Computed values

MgPt9Al2 (P4/mmm) by r2SCAN → bare intraband plasma frequency ħω_p 5.03 eV, lowest bare plasma energy over all polarisations 4.59 eV, energy of the lowest plasmon mode 20.17 eV, solar-weighted absorptance of an optically thick sample 38 %, luminous transmittance of a 10 nm thick film 12 %, width of the energy range where the principal components of Re ε differ in sign 0.00 eV
Fe<sub>2</sub>Co<sub>5</sub>Ir (#139) by r2SCAN → bare intraband plasma frequency ħω_p 5.18 eV, lowest bare plasma energy over all polarisations 4.94 eV, energy of the lowest plasmon mode 15.62 eV, plasmonic FOM (−Re ε/Im ε) at 633 nm 0.18, solar-weighted absorptance of an optically thick sample 35 %, luminous transmittance of a 10 nm thick film 21 %
Ca2RuIr3Ge4 (P-4m2) by r2SCAN → bare intraband plasma frequency ħω_p 4.24 eV, lowest bare plasma energy over all polarisations 2.78 eV, energy of the lowest plasmon mode 18.33 eV, plasmonic FOM (−Re ε/Im ε) at 633 nm 0.12, solar-weighted absorptance of an optically thick sample 41 %, luminous transmittance of a 10 nm thick film 26 %
Y<sub>3</sub>Mg<sub>3</sub>Rh<sub>2</sub>Au (#189) by r2SCAN → bare intraband plasma frequency ħω_p 3.34 eV, lowest bare plasma energy over all polarisations 2.75 eV, energy of the lowest plasmon mode 11.69 eV, plasmonic FOM (−Re ε/Im ε) at 633 nm 0.08, solar-weighted absorptance of an optically thick sample 36 %, luminous transmittance of a 10 nm thick film 23 %
BaPt<sub>3</sub>Ga<sub>2</sub> (#191) by r2SCAN → bare intraband plasma frequency ħω_p 5.35 eV, lowest bare plasma energy over all polarisations 3.16 eV, energy of the lowest plasmon mode 12.58 eV, plasmonic FOM (−Re ε/Im ε) at 633 nm 0.71, solar-weighted absorptance of an optically thick sample 34 %, luminous transmittance of a 10 nm thick film 35 %
Y<sub>2</sub>Rh<sub>3</sub>IrSi<sub>4</sub> (#115) by r2SCAN → bare intraband plasma frequency ħω_p 3.90 eV, lowest bare plasma energy over all polarisations 3.63 eV, plasmonic FOM (−Re ε/Im ε) at 633 nm 0.06, solar-weighted absorptance of an optically thick sample 43 %, luminous transmittance of a 10 nm thick film 29 %, avg. Im ε<sub>inter</sub> for λ from 800 to 2500 nm 30
La<sub>3</sub>Pt<sub>2</sub>Ga<sub>3</sub> (#189) by r2SCAN → bare intraband plasma frequency ħω_p 3.72 eV, lowest bare plasma energy over all polarisations 2.99 eV, energy of the lowest plasmon mode 12.93 eV, plasmonic FOM (−Re ε/Im ε) at 633 nm 0.65, solar-weighted absorptance of an optically thick sample 37 %, luminous transmittance of a 10 nm thick film 34 %
Sr<sub>5</sub>Pd<sub>2</sub>Ga (#140) by r2SCAN → bare intraband plasma frequency ħω_p 1.97 eV, energy of the lowest plasmon mode 9.26 eV, plasmonic FOM (−Re ε/Im ε) at 633 nm 0.25, solar-weighted absorptance of an optically thick sample 44 %, luminous transmittance of a 10 nm thick film 36 %, width of the energy range where the principal components of Re ε differ in sign 0.00 eV
TbOsB<sub>4</sub> (#55) by r2SCAN → bare intraband plasma frequency ħω_p 2.99 eV, lowest bare plasma energy over all polarisations 2.67 eV, energy of the lowest plasmon mode 21.27 eV, solar-weighted absorptance of an optically thick sample 55 %, luminous transmittance of a 10 nm thick film 34 %, width of the energy range where the principal components of Re ε differ in sign 0.00 eV
HfPt<sub>8</sub>Cu<sub>2</sub> (#12) by r2SCAN → bare intraband plasma frequency ħω_p 2.97 eV, lowest bare plasma energy over all polarisations 2.82 eV, plasmonic FOM (−Re ε/Im ε) at 633 nm 0.46, solar-weighted absorptance of an optically thick sample 33 %, luminous transmittance of a 10 nm thick film 19 %, width of the energy range where the principal components of Re ε differ in sign 0.00 eV
CoRu4Ir4 (I4/mmm) by r2SCAN → bare intraband plasma frequency ħω_p 6.18 eV, lowest bare plasma energy over all polarisations 6.00 eV, plasmonic FOM (−Re ε/Im ε) at 633 nm 0.60, solar-weighted absorptance of an optically thick sample 22 %, luminous transmittance of a 10 nm thick film 8 %, width of the energy range where the principal components of Re ε differ in sign 0.00 eV
CaLaPdGa (#38) by r2SCAN → bare intraband plasma frequency ħω_p 3.36 eV, lowest bare plasma energy over all polarisations 2.88 eV, energy of the lowest plasmon mode 11.57 eV, plasmonic FOM (−Re ε/Im ε) at 633 nm 0.35, solar-weighted absorptance of an optically thick sample 39 %, luminous transmittance of a 10 nm thick film 33 %